First-principles data

Calculations on tetragonal Ti₂VAg in P4/mmm with DFT-r2SCAN yield a color coordinate L* of 79, a CIELAB a* of -1, a colour coordinate b* of 2 and a metric chroma C*ab of 2.
With DFT-HSE06, we obtain for hexagonal MnAl₂Si in P6₃/mmc a calculated electronic band gap of 0.00 eV.
Calculations on monoclinic C₁₀H₈N₁₂O₂Zn₂ in C2/c with r2SCAN+rVV10 yield an average Bader volume of Zn of 11.0 Å3, an average Bader volume of C of 8.6 Å3, an average Bader volume of O of 15.0 Å3, an average Bader volume of N of 13.5 Å3 and an average Bader volume of H of 4.8 Å3.
With r2SCAN+U, we obtain for monoclinic Cr₂P₅O₁₆ in P2/c a saturation magnetic polarisation Js of 0.19 T.
Calculations on orthorhombic La₅FeAg₂ in Pbam with DFT-r2SCAN yield an average Bader volume of La of 27.9 Å3, an average Bader volume of Fe of 27.4 Å3 and an average Bader volume of Ag of 34.2 Å3.
Calculations on Ba2NiRhGa6 in R-3m with DFT-r2SCAN yield a per-atom electron population of the occupied Ga(4s) states of 1.2, a normalized first moment of the occupied Ga 4s projected density of states about EF of -6.43 eV, a per-atom electron population of the occupied Ga(4p) states of 2.3 and a normalized first moment of the occupied Ga 4p projected density of states about EF of -3.07 eV.
Calculations on InAlSnF6 in Cm with r2SCAN+rVV10 yield a ΔEf of -2.91 eV/atom.
With DFT-r2SCAN, we obtain for trigonal Ba₂PdZn₆ in P3̄m1 a ρλ along the worst axis of 16.8 ×10⁻¹⁶ Ω m².
Calculations on hexagonal Y₃PdIn₃Si₂ in P6̄2m with DFT-r2SCAN yield a ρλ along the worst axis of 30.7 ×10⁻¹⁶ Ω m².
With DFT-r2SCAN, we obtain for Sc6Ag5Ga in Cmmm a ΔEf of -0.34 eV/atom.
Calculations on tetragonal Cr₂PaTiO₈ in I4̄m2 with r2SCAN+U yield an ab-plane hole mass of 3.6 m_e and a hole eff. mass (c direction) of 3.9 m_e.
Calculations on hexagonal Y₃Mg₃Rh₂Au in P6̄2m with DFT-r2SCAN yield a density of states at the Fermi level of 0.58 per eV per atom.
Calculations on tetragonal CaRhGaGe₂ in I4̄m2 with DFT-r2SCAN yield a small-sphere absorption in water over the 400–700 nm range of 15 μm²/μm³ and a small-sphere absorption in water over the 700–1350 nm range of 5.7 μm²/μm³.
Calculations on tetragonal Na₅AuO₂Se in P4/mmm with DFT-r2SCAN yield a valence-band separation Ev1 − Ev2 of 0.00 eV.
Calculations on monoclinic K₂Re₃Se₆ in C2/c with DFT-r2SCAN yield an average electron effective mass of 1.80 m_e.
With r2SCAN+U, we obtain for orthorhombic CuZn₂F₆ in Pnnm a per-atom electron population of the occupied Cu(3d) states of 9.1, an occupied Cu 3d band centre relative to the VBM of -2.95 eV, a per-atom electron population of the occupied Zn(3d) states of 10, an occupied Zn 3d band centre relative to the VBM of -3.38 eV, a per-atom electron population of the occupied F(2p) states of 5.8 and an occupied F 2p band centre relative to the VBM of -3.24 eV.
Calculations on SrPdPtIn in R3m with DFT-r2SCAN yield a 4d-projected local density of states at the Fermi level per eV per strontium atom of 0.32, a 4d-projected local density of states at the Fermi level per eV per palladium atom of 0.20, a 5d-projected local density of states at the Fermi level per eV per platinum atom of 0.23, a 5s-projected local density of states at the Fermi level per eV per indium atom of 0.059 and a 5p-projected local density of states at the Fermi level per eV per indium atom of 0.54.
With DFT-r2SCAN, we obtain for tetragonal Zr₂Co₂Pt in P4/mbm a slope of ln(magnetic moment) vs. ln(volume) of 2.71 and a bulk modulus of elasticity of 160 GPa.
With DFT-r2SCAN, we obtain for orthorhombic CaLa₂Au₃ in Cmmm a ΔEf of -0.84 eV/atom.
Calculations on BaRh4B4 in P42/n with DFT-r2SCAN yield a per-atom electron population of the occupied Ba(5p) states of 5.9, a normalized first moment of the occupied Ba 5p projected density of states about EF of -12.80 eV, a per-atom electron population of the occupied Rh(4d) states of 8.2, a normalized first moment of the occupied Rh 4d projected density of states about EF of -3.35 eV, a per-atom electron population of the occupied B(2p) states of 2.4 and a normalized first moment of the occupied B 2p projected density of states about EF of -4.32 eV.
Calculations on triclinic Na₂Cu₂Si₄O₁₁·2H₂O in P1̄ with DFT-r2SCAN yield a hole effective mass along the b axis of 5.8 m_e.
Calculations on tetragonal FeCo₃Ga₄ in P4/mmm with DFT-r2SCAN yield a C11 of 272 GPa, a C12 of 105 GPa, a C13 of 121 GPa, a C33 of 208 GPa, a C44 of 95.9 GPa and a C66 of 111 GPa.
With r2SCAN+rVV10, we obtain for MgAu4Bi5 in C2/m an interband contribution to ε2 at 0.5 eV of 66, an interband contribution to ε2 at 0.75 eV of 61, an interband contribution to ε2 at 1 eV of 51, an interband contribution to ε2 at 1.25 eV of 43, an interband contribution to ε2 at 1.5 eV of 39 and an interband contribution to ε2 at 2 eV of 26.
Calculations on orthorhombic RbK₂LiCl₄ in Cmcm with r2SCAN+rVV10 yield a mean net atomic charge of Rb from Bader analysis of 0.87 e, a mean net atomic charge of K from Bader analysis of 0.84 e, a mean net atomic charge of Li from Bader analysis of 0.90 e and a mean net atomic charge of Cl from Bader analysis of -0.86 e.